* the reaction SiH2Cl2* → SiHCl2* + H* on Si-terminated C54-TiSi2(111) precovered with 4.4 CH3CH(CH3)O per nm², 1.36 nm² cell: harmonic transition-state theory on r2SCAN+rVV10//rev-vdW-DF2 (remark: the same calculation in rev-vdW-DF2 missed its lab check on clean surfaces' barriers; the layer has a lower arrangement that the search missed; the surface itself rearranges; counts from the reactant's rearranged layer; the top may be too high, as its layer is in a higher form than the reactant's; the search may have missed a lower arrangement of the layer; getting through the layer probably has a higher barrier) log10 of the reaction probability per collision from the gas (300 °C, if the layer doesn't block it) -12.2
* the reaction Mo((CH3)3CN)2Cl2* → Mo(CH3C(CH2)(CH3)N)((CH3)3CN)Cl2* + H* on Mo(110) precovered with 11.4 O per nm², 1.75 nm² cell: harmonic transition-state theory on RPBE//rev-vdW-DF2 (remark: the layer has a lower arrangement that the search missed; the barrier may be too high, as the path starts above the reactants' lowest state; the layer rearranges into a higher form than its reference, and a lower one may exist; may be too fast, as any rise to the separated fragments isn't counted) log10 of the reaction probability per collision from the gas (300 °C, if the layer doesn't block it) -44.3
* HCl* dissociation to Cl* + H* on F-precovered (12.7 nm⁻²) Si-terminated IrSi(011) (axes b < a < c), surface cell area 1.57 nm²: harmonic transition-state theory on rev-vdW-DF2 (remark: this method missed its lab check on clean surfaces' barriers; the layer has a lower arrangement that the search missed; the surface itself rearranges; counts from the reactant's rearranged layer; the search may have missed a lower arrangement of the layer; may include a further rebuilding of the surface; the layer is metastable; any barrier to entering the layer is left out; only an estimate, as no saddle converged) log10 of the reaction probability per collision from the gas (300 °C, if the layer doesn't block it) -1.1
* reaction Sc(N(CH3)2)3* → Sc(CH3NCH2)(N(CH3)2)2* + H* on Al/Sc-terminated Al3Sc(111) precovered with 5.4 C2H5 per nm², surface cell area 2.03 nm²: harmonic transition-state theory on RPBE//rev-vdW-DF2 (remark: the barrier may be too high, as the path starts above the reactants' lowest state; may be too fast, as any rise to the separated fragments isn't counted) log10 of the reaction probability per collision from the gas (300 °C, if the layer doesn't block it) -24.3
* IrF6* → IrF5* + F* on Ir(211) with 11.0 × 10¹⁴ F atoms/cm² present beforehand, surface cell area 1.09 nm²: harmonic transition-state theory on RPBE//rev-vdW-DF2 (remark: the barrier may be too high, as the path starts above the reactants' lowest state; the layer rearranges into a higher form than its reference, and a lower one may exist; a lower path, on which other bonds change too, may exist; may be too fast, as any rise to the separated fragments isn't counted) log10 of the reaction probability per collision from the gas (300 °C, if the layer doesn't block it) -24.1
* bond cleavage in HCOOH* to yield COOH* and H* on Ru(10-15) with an acetylacetonate adlayer of 1.8 ligands nm⁻², 1.69 nm² cell, acac: acetylacetonate: harmonic transition-state theory on r2SCAN+rVV10//rev-vdW-DF2 (remark: the same calculation in rev-vdW-DF2 missed its lab check on clean surfaces' barriers; any barrier to entering the layer is left out; the saddle is mainly another motion than the bond's breaking) log10 of the reaction probability per collision from the gas (300 °C, if the layer doesn't block it) 0.0
* SiH2Cl2* → SiH2Cl* + Cl* on I-precovered, Si-terminated TaSi2(10-12) (6.5 I/nm²), surface cell area 1.53 nm²: harmonic transition-state theory on rev-vdW-DF2 (remark: this method missed its lab check on clean surfaces' barriers; the layer rearranges into a higher form than its reference, and a lower one may exist; the search may have missed a lower arrangement of the layer) log10 of the reaction probability per collision from the gas (300 °C, if the layer doesn't block it) -18.7
* dissociation of adsorbed H2O2 into 2 adsorbed OH on Rh(111) with 3.0 preadsorbed PF3 per nm², surface cell area 1.01 nm²: harmonic transition-state theory on optB88-vdW//rev-vdW-DF2 (remark: the same calculation in rev-vdW-DF2 missed its lab check on clean surfaces' barriers; any barrier to entering the layer is left out) log10 of the reaction probability per collision from the gas (300 °C, if the layer doesn't block it) 0.0
* the reaction Co(Me-amd)2* → Co(CH3NC(CH3)NCH2)(Me-amd)* + H* on Co/Si-terminated CoSi(100) precovered with 3.8 I per nm², 1.56 nm² cell, Me-amd: N,N'-dimethylacetamidinate: harmonic transition-state theory on rev-vdW-DF2 (remark: this method missed its lab check on clean surfaces' barriers; the barrier may be far too high, as the path may not begin at the reactant's lowest pose; the search may have missed a lower arrangement of the layer; any barrier to entering the layer is left out; may be too fast, as any rise to the separated fragments isn't counted) log10 of the reaction probability per collision from the gas (300 °C, if the layer doesn't block it) 0.0
* elementary step IrCl(CO)3* → IrCl(CO)2* + CO* on IrAl(110) (Al/Ir termination) precovered with 7.8 H per nm², surface cell area 1.02 nm²: harmonic transition-state theory on r2SCAN+rVV10//rev-vdW-DF2 (remark: the same calculation in rev-vdW-DF2 missed its lab check on clean surfaces' barriers; the layer rearranges into a higher form than its reference, and a lower one may exist; may be too fast, as any rise to the separated fragments isn't counted; further bonds break past the saddle) log10 of the reaction probability per collision from the gas (300 °C, if the layer doesn't block it) 0.0
* the reaction Ru(chd)(CO)3* → Ru(CO)3* + chd* on Al-terminated RuAl(100) precovered with 6.2 CH3 per nm², 1.61 nm² cell, chd: 1,3-cyclohexadiene: harmonic transition-state theory on RPBE//rev-vdW-DF2 (remark: DFT didn't follow the whole path; may be too fast, as any rise to the separated fragments isn't counted) log10 of the reaction probability per collision from the gas (300 °C, if the layer doesn't block it) -30.6
* reaction Co(iPr-amd)2* → Co(iPr-amd)* + iPr-amd* on Si-terminated CoSi2(111) precovered with 4.0 I per nm², 1.49 nm² cell, iPr-amd: N,N'-diisopropylacetamidinate: harmonic transition-state theory on RPBE//rev-vdW-DF2 (remark: a lower path may have been missed; any barrier to entering the layer is left out; may be too fast, as any rise to the separated fragments isn't counted; may be bound too weakly, as this method favours another spin) log10 of the reaction probability per collision from the gas (300 °C, if the layer doesn't block it) -43.5
* splitting of SiH3CH3* into CH3* and SiH3* on the silicon-terminated (10-12) face of NbSi2 already carrying 5.2 adsorbed iodine atoms per square nanometer, surface cell area 1.53 nm²: harmonic transition-state theory on optB88-vdW//rev-vdW-DF2 (remark: the same calculation in rev-vdW-DF2 missed its lab check on clean surfaces' barriers; the surface itself rearranges; the layer rearranges into a higher form than its reference, and a lower one may exist; a lower path, on which other bonds change too, may exist) log10 of the reaction probability per collision from the gas (300 °C, if the layer doesn't block it) -19.2
* MoCl5* → MoCl4* + Cl* on Mo-precovered, Si-terminated Mo3Si(110) (17.7 Mo/nm²), surface cell area 1.35 nm²: harmonic transition-state theory on optB88-vdW//rev-vdW-DF2 (remark: the same calculation in rev-vdW-DF2 missed its lab check on clean surfaces' barriers; may be too fast, as any rise to the separated fragments isn't counted; a reactant or product has no intact minimum; further bonds break past the saddle) log10 of the reaction probability per collision from the gas (300 °C) 0.0
* reaction EtCpH* → (EtCp)* + H* on Si-terminated NiSi2(111) precovered with 13.0 Si per nm², 1.15 nm² cell, EtCpH: 1-ethylcyclopentadiene: harmonic transition-state theory on optB88-vdW//rev-vdW-DF2 (remark: the same calculation in rev-vdW-DF2 missed its lab check on clean surfaces' barriers; the barrier may be too high, as the path starts above the reactants' lowest state; the surface itself rearranges) log10 of the reaction probability per collision from the gas (300 °C) -0.5
* elementary step WO2Cl2* → WO2Cl* + Cl* on Si-terminated WSi2(112) (tetragonal phase) at an initial Cl* coverage of 8.0 nm⁻², surface cell area 1.24 nm²: harmonic transition-state theory on RPBE//rev-vdW-DF2 (remark: the layer has a lower arrangement that the search missed; the saddle has no imaginary mode on a rigid slab; the surface itself rearranges; the layer rearranges into a higher form than its reference, and a lower one may exist; may include a further rebuilding of the surface; may be too fast, as any rise to the separated fragments isn't counted) log10 of the reaction probability per collision from the gas (300 °C, if the layer doesn't block it) -27.8
* the reaction CO* → C* + O* on Al/Co-terminated CoAl(110) precovered with 6.6 AlCl per nm², 0.91 nm² cell: harmonic transition-state theory on RPBE//rev-vdW-DF2 (remark: any barrier to entering the layer is left out) log10 of the reaction probability per collision from the gas (300 °C, if the layer doesn't block it) -12.3
* reaction Ni(CH2CHCH2)(Cp)* → Ni(Cp)* + CH2CHCH2* on Ni/Si-terminated NiSi(111) precovered with 2.6 H per nm², surface cell area 1.16 nm²: harmonic transition-state theory on RPBE//rev-vdW-DF2 (remark: the barrier may be too high, as the path starts above the reactants' lowest state; the layer rearranges into a higher form than its reference, and a lower one may exist; may be too fast, as any rise to the separated fragments isn't counted) log10 of the reaction probability per collision from the gas (300 °C, if the layer doesn't block it) -14.7
* reaction Al(CH3)3* → Al(CH3)2* + CH3* on Al/Ni-terminated NiAl(110) precovered with 1.2 dmap per nm², 1.64 nm² cell, dmap: 1-dimethylamino-2-propoxide: harmonic transition-state theory on optB88-vdW//rev-vdW-DF2 (remark: the same calculation in rev-vdW-DF2 missed its lab check on clean surfaces' barriers; counts from the reactant's rearranged layer; the top may be too high, as its layer is in a higher form than the reactant's; the search may have missed a lower arrangement of the layer; may be too fast, as any rise to the separated fragments isn't counted) log10 of the reaction probability per collision from the gas (300 °C, if the layer doesn't block it) -0.2
* the reaction Cu(P(CH3)3)(acac)* → Cu(CH3C(O)CHC(CH2)O)(P(CH3)3)* + H* on Al-terminated θ-CuAl2(001) precovered with 15.9 Al per nm², 1.83 nm² cell, acac: acetylacetonate: harmonic transition-state theory on optB88-vdW//rev-vdW-DF2 (remark: the same calculation in rev-vdW-DF2 missed its lab check on clean surfaces' barriers; the surface itself rearranges; may be too fast, as any rise to the separated fragments isn't counted) log10 of the reaction probability per collision from the gas (300 °C) 0.0
* reaction TiI4* → TiI3* + I* on Al-terminated Al3Ti(110) precovered with 3.6 CH3CH(CH2)CH3 per nm², surface cell area 1.4 nm²: harmonic transition-state theory on r2SCAN+rVV10//rev-vdW-DF2 (remark: the same calculation in rev-vdW-DF2 missed its lab check on clean surfaces' barriers; any barrier to entering the layer is left out; may be too fast, as any rise to the separated fragments isn't counted) log10 of the reaction probability per collision from the gas (300 °C, if the layer doesn't block it) -3.9